{"compound": "the gas-phase ligand exchange GeCl4 + SiH2Cl2 → GeHCl3 + SiHCl3", "method": "PBE0-D3(BJ)//ωB97X-D3(BJ)", "remark": "not checked against measurements", "activation enthalpy ΔH‡ at 298 K for the singlet pathway from isolated reactants [kJ/mol]": 148.8}
{"compound": "gas-phase reaction P(OiPr)3 + NH3 → P(NH2)(OiPr)2 + iPrOH", "method": "r2SCAN-D4//PBE0-D3(BJ)", "remark": "not checked against measurements; the barrier from the reactants' complex may be much higher", "enthalpy of activation at 298 K (one step, relative to separated reactants) [kJ/mol]": 197.6}
{"compound": "the gas-phase ligand exchange Si(CH3)4 + AlCl3 → SiCl(CH3)3 + Al(CH3)Cl2", "method": "CCSD(T)//ωB97X-D3(BJ)", "remark": "not checked against measurements", "activation enthalpy ΔH‡ at 298 K for the singlet pathway from isolated reactants [kJ/mol]": 118.2}
{"compound": "addition reaction MoO2Cl2 + SiH4 → MoO(SiH3)(OH)Cl2 in the gas phase", "method": "PBE0-D3(BJ)//ωB97X-D3(BJ)", "remark": "not checked against measurements", "activation enthalpy ΔH‡ at 298 K for the singlet pathway from isolated reactants [kJ/mol]": 156.6}
{"compound": "gas-phase reaction CoCp(CO) + SiH3OH → CoH(OSiH3)Cp(CO)", "system": "second reactant: a molecular model of a lone silanol, in its smallest model; surface modeled: silica", "method": "PBE0-D3(BJ)//ωB97X-D3(BJ)", "remark": "not checked against measurements", "activation enthalpy ΔH‡ at 298 K for the singlet pathway from isolated reactants [kJ/mol]": 97.1}
{"compound": "gas-phase reaction VBr4 + NH3 → VBr3(NH2) + HBr", "method": "r2SCAN-D4//ωB97M-V", "remark": "not checked against measurements; the barrier from the reactants' complex may be much higher", "enthalpy of activation at 298 K (one step, relative to separated reactants) [kJ/mol]": 49.8}
{"compound": "the gas-phase reaction ScCl3 + H2O → ScCl2(OH) + HCl", "method": "ωB97M-V", "remark": "not checked against measurements; the saddle lies below the separated products; the reactants first form a complex; a lower saddle may have been missed; the barrier from the reactants' complex may be much higher", "enthalpy of activation at 298 K (one step, relative to separated reactants) [kJ/mol]": -28.7, "GTS − ΣG(separated reactants) at 298 K and 1 bar, one step [kJ/mol]": 10, "GTS − ΣG(separated reactants) at 500 K and 1 bar, one step [kJ/mol]": 37, "GTS − ΣG(separated reactants) at 700 K and 1 bar, one step [kJ/mol]": 64, "S(TS) − ΣS(separated reactants) at 298 K and 1 bar, one step [J/(mol K)]": -131}
{"compound": "gas-phase reaction Si(CH3)3(OCH3) + cyclo[CH2SiH2CH2SiH2] → Si(CH3)3(CH2SiH2CH2SiH2OCH3)", "system": "second reactant: a molecular model of a carbosilane ring of two Si; surface modeled: a low-k organosilicate", "method": "r2SCAN-D4//ωB97X-D3(BJ)", "remark": "not checked against measurements", "activation enthalpy ΔH‡ at 298 K for the singlet pathway from isolated reactants [kJ/mol]": 160.0}
{"compound": "gas-phase reaction Si(CH3)3(OCH3) + SiF(OSiH3)3 → SiF(CH3)3 + Si(OCH3)(OSiH3)3", "system": "second reactant: a molecular model of a fluoride; surface modeled: silica", "method": "ωB97M-V//ωB97X-D3(BJ)", "remark": "not checked against measurements", "activation enthalpy ΔH‡ at 298 K for the singlet pathway from isolated reactants [kJ/mol]": 81.6}
{"compound": "vapor-phase SiH2 insertion into a bond of SiH2Cl2 producing SiH2ClSiH2Cl", "method": "PBE0-D3(BJ)//ωB97X-D3(BJ)", "remark": "the same calculation in ωB97M-V missed its lab check on activation energies", "activation enthalpy ΔH‡ at 298 K for the singlet pathway from isolated reactants [kJ/mol]": -56.8}
{"compound": "gas-phase reaction HfH4 + H2S → HfH3(SH) + H2", "method": "PBE0-D3(BJ)", "remark": "not checked against measurements; the reactants first form a complex; the barrier from the reactants' complex may be much higher", "enthalpy of activation at 298 K (one step, relative to separated reactants) [kJ/mol]": -36.3, "S(TS) − ΣS(separated reactants) at 298 K and 1 bar, one step [J/(mol K)]": -112}
{"compound": "gas-phase reaction La(OMe)3 + NH3 → La(NH2)(OMe)2 + MeOH", "method": "ωB97M(2)//ωB97M-V", "remark": "not checked against measurements; the saddle lies below the separated products; the reactants first form a complex; the barrier from the reactants' complex may be much higher", "enthalpy of activation at 298 K (one step, relative to separated reactants) [kJ/mol]": -8.1}
{"compound": "the gas-phase reaction ZnMe(tBu) → ZnHMe + Me2C=CH2", "method": "ωB97M-V//PBE0-D3(BJ)", "remark": "not checked against measurements", "enthalpy of activation at 298 K (one step) [kJ/mol]": 195.9, "GTS − G_reactants at 298 K and 1 bar, single step [kJ/mol]": 193, "GTS − G_reactants at 500 K and 1 bar, single step [kJ/mol]": 191, "GTS − G_reactants at 700 K and 1 bar, single step [kJ/mol]": 189}
{"compound": "homogeneous gas-phase protolytic reaction between MoOCl4 and HCOOH producing MoO(HCOO)Cl3 and HCl", "method": "PW6B95-D3(BJ)//ωB97X-D3(BJ)", "remark": "the same calculation in ωB97M-V missed its lab check on activation energies; the saddle lies below the separated products", "activation enthalpy ΔH‡ at 298 K for the singlet pathway from isolated reactants [kJ/mol]": -3.9}
{"compound": "gas-phase reaction Ru(C2H5)Cp(CO) + Si(OOH)(OSiH3)3 → RuH(OOSi(OSiH3)3)(C2H5)Cp(CO)", "system": "second reactant: a molecular model of a hydroperoxide; surface modeled: silica", "method": "PBE0-D3(BJ)//ωB97X-D3(BJ)", "remark": "not checked against measurements", "activation enthalpy ΔH‡ at 298 K for the singlet pathway from isolated reactants [kJ/mol]": 49.8}
{"compound": "gas-phase reaction SiH3(NsBu2) + H2O → SiH3(OH) + HNsBu2", "method": "ωB97M-V//PBE0-D3(BJ)", "remark": "not checked against measurements; the barrier from the reactants' complex may be much higher", "enthalpy of activation at 298 K (one step, relative to separated reactants) [kJ/mol]": 67.4, "GTS − ΣG(separated reactants) at 298 K and 1 bar, one step [kJ/mol]": 120, "GTS − ΣG(separated reactants) at 500 K and 1 bar, one step [kJ/mol]": 154, "GTS − ΣG(separated reactants) at 700 K and 1 bar, one step [kJ/mol]": 189}
{"compound": "gas-phase reaction GaH2(NCO) → GaH + HNCO", "method": "ωB97M(2)//PBE0-D3(BJ)", "remark": "not checked against measurements", "enthalpy of activation at 298 K (one step) [kJ/mol]": 256.2}
{"compound": "gas-phase abstraction Ru(C6H6)(chd) + Cl → Ru(cyclo[CH2CHCHCHCHCH])(C6H6) + HCl", "system": "chd: 1,3-cyclohexadiene", "method": "PW6B95-D3(BJ)//ωB97X-D3(BJ)", "remark": "the same calculation in ωB97M-V missed its lab check on activation energies; the saddle lies below the separated products", "enthalpy barrier at 298 K with respect to the free reactants on the doublet potential energy surface [kJ/mol]": -95.5}
{"compound": "addition reaction MoO2Cl2 + HI → MoO(OH)Cl2I in the gas phase", "method": "r2SCAN-D4//ωB97X-D3(BJ)", "remark": "not checked against measurements", "activation enthalpy ΔH‡ at 298 K for the singlet pathway from isolated reactants [kJ/mol]": 46.4}
{"compound": "gas-phase reaction MoO2F2 + SiH4 → MoO2HF + SiH3F", "method": "ωB97M(2)//PBE0-D3(BJ)", "remark": "not checked against measurements", "enthalpy of activation at 298 K (one step, relative to separated reactants) [kJ/mol]": 64.5}
{"compound": "vapor-phase conversion of MoI4 into MoH(NH2)I4 via NH3 oxidative addition", "method": "PW6B95-D3(BJ)//ωB97X-D3(BJ)", "remark": "the same calculation in ωB97M-V missed its lab check on activation energies", "activation enthalpy ΔH‡ at 298 K for the triplet pathway from isolated reactants [kJ/mol]": 176.7}
{"compound": "gas-phase reaction Si(nPr)F3 → SiHF3 + propene", "method": "ωB97M-V//PBE0-D3(BJ)", "remark": "not checked against measurements", "enthalpy of activation at 298 K (one step) [kJ/mol]": 325.9, "GTS − G_reactants at 298 K and 1 bar, single step [kJ/mol]": 327, "GTS − G_reactants at 500 K and 1 bar, single step [kJ/mol]": 328, "GTS − G_reactants at 700 K and 1 bar, single step [kJ/mol]": 328}
{"compound": "the gas-phase silylation Ti(N(CH3)2)4 + Si2H6 → Ti(N(CH3)2)3(SiH3) + SiH3N(CH3)2", "method": "r2SCAN-D4//ωB97X-D3(BJ)", "remark": "not checked against measurements; part of the path wasn't followed, so the barrier may be higher", "activation enthalpy ΔH‡ at 298 K for the singlet pathway from isolated reactants [kJ/mol]": 81.4}
{"compound": "gas-phase reaction Hf(MeCp)2Me(OMe) + NH3 → Hf(MeCp)2(NH2)(OMe) + CH4", "method": "ωB97M(2)//PBE0-D3(BJ)", "remark": "not checked against measurements; the barrier from the reactants' complex may be much higher", "enthalpy of activation at 298 K (one step, relative to separated reactants) [kJ/mol]": 100.9}
{"compound": "the gas-phase reaction InH2(NHtBu) → InH + tBuNH2", "method": "PBE0-D3(BJ)", "remark": "not checked against measurements", "enthalpy of activation at 298 K (one step) [kJ/mol]": 187.4, "entropy of activation at 298 K and 1 bar (one step) [J/(mol K)]": 5}
{"compound": "gas-phase reaction Y(NEtMe)3 + NH3 → Y(NH2)(NEtMe)2 + HNEtMe", "method": "ωB97M-V//PBE0-D3(BJ)", "remark": "not checked against measurements; the saddle lies below the separated products; the reactants first form a complex; the barrier from the reactants' complex may be much higher", "enthalpy of activation at 298 K (one step, relative to separated reactants) [kJ/mol]": -59.7, "GTS − ΣG(separated reactants) at 298 K and 1 bar, one step [kJ/mol]": -16, "GTS − ΣG(separated reactants) at 500 K and 1 bar, one step [kJ/mol]": 14, "GTS − ΣG(separated reactants) at 700 K and 1 bar, one step [kJ/mol]": 43}
{"compound": "gas-phase reaction Si(CH3)2(N(CH3)2)2 + SiH(OSiH3)3 → Si(CH3)2(N(CH3)2)(Si(OSiH3)3) + HN(CH3)2", "system": "second reactant: a molecular model of a hydride; surface modeled: silica", "method": "r2SCAN-D4//ωB97X-D3(BJ)", "remark": "not checked against measurements", "activation enthalpy ΔH‡ at 298 K for the singlet pathway from isolated reactants [kJ/mol]": 186.0}
{"compound": "the gas-phase reaction BiH2Cl → BiH + HCl", "method": "PBE0-D3(BJ)//ωB97M-V", "remark": "not checked against measurements; the products need a change of spin", "enthalpy of activation at 298 K (one step) [kJ/mol]": 136.2}
{"compound": "gas-phase reaction Se(OtBu)2 + H2O → Se(OH)(OtBu) + tBuOH", "method": "ωB97M-V//PBE0-D3(BJ)", "remark": "not checked against measurements; the barrier from the reactants' complex may be much higher", "enthalpy of activation at 298 K (one step, relative to separated reactants) [kJ/mol]": 132.3, "GTS − ΣG(separated reactants) at 298 K and 1 bar, one step [kJ/mol]": 178, "GTS − ΣG(separated reactants) at 500 K and 1 bar, one step [kJ/mol]": 210, "GTS − ΣG(separated reactants) at 700 K and 1 bar, one step [kJ/mol]": 241}
{"compound": "gas-phase reaction Hf(OEt)4 → Hf(OH)(OEt)3 + C2H4", "method": "ωB97M-V//PBE0-D3(BJ)", "remark": "not checked against measurements", "enthalpy of activation at 298 K (one step) [kJ/mol]": 274.9, "GTS − G_reactants at 298 K and 1 bar, single step [kJ/mol]": 276, "GTS − G_reactants at 500 K and 1 bar, single step [kJ/mol]": 275, "GTS − G_reactants at 700 K and 1 bar, single step [kJ/mol]": 275}
{"compound": "gas-phase reaction SiF3(NHMe) → SiHF3 + HN=CH2", "method": "ωB97M-V//PBE0-D3(BJ)", "remark": "not checked against measurements", "enthalpy of activation at 298 K (one step) [kJ/mol]": 338.5, "GTS − G_reactants at 298 K and 1 bar, single step [kJ/mol]": 343, "GTS − G_reactants at 500 K and 1 bar, single step [kJ/mol]": 346, "GTS − G_reactants at 700 K and 1 bar, single step [kJ/mol]": 348}
{"compound": "the gas-phase reaction Cd(OiPr)2 → Cd(OH)(OiPr) + propene", "method": "r2SCAN-D4//PBE0-D3(BJ)", "remark": "not checked against measurements", "enthalpy of activation at 298 K (one step) [kJ/mol]": 226.3}